Calculated properties

| Crystal | Symmetry | Case | Theory | Result |
|---|---|---|---|---|
| AgCs5Cl4 | I4/mmm, tetragonal | lattice parameters set to Cs5AgBr4 values | GW (G0W0 from r2SCAN) | computed band gap 3.77 eV |
| Ga2HgSe2Te2 | C2, monoclinic | - | DFT (PBEsol) | volume 28.4 Å³/atom |